Simulation summary

crystal; symmetry; method; result
triclinic NiV₂O₄(SeO₃)₂; P1̄, No. 2; r2SCAN+U shifted to the HSE06 gap; "refractive index n (λ → ∞) 2.25; optical permittivity ε_opt 5.06; refractive index at 589 nm 2.37; double refraction at long wavelengths 0.237; optical birefringence at 589 nm 0.304; Abbe no. 13"
monoclinic MnH₂I₂; C2/m, No. 12; r2SCAN+U+rVV10 shifted to the HSE06 gap; "refractive index n (λ → ∞) 1.94; optical permittivity ε_opt 3.77; refractive index at 589 nm 2.00; double refraction at long wavelengths 0.090; optical birefringence at 589 nm 0.107; Abbe no. 22"
triclinic C₉H₁₄N₃O₁₀S₃Tb; P1̄, No. 2; r2SCAN+rVV10 shifted to the HSE06 gap; "refractive index n (λ → ∞) 1.77; optical permittivity ε_opt 3.14; refractive index at 589 nm 1.81; double refraction at long wavelengths 0.233; optical birefringence at 589 nm 0.266; Abbe no. 26"
cubic CsAg₃Ca₄F₁₂; Im3̄, No. 204; r2SCAN shifted to the HSE06 gap; "refractive index n (λ → ∞) 1.54; optical permittivity ε_opt 2.37; refractive index at 589 nm 1.55; Abbe no. 68; absorption threshold for vertical transitions at α = 1 μm⁻¹ 5.49 eV; theoretical optical absorption onset relative to Eg 1.01 eV"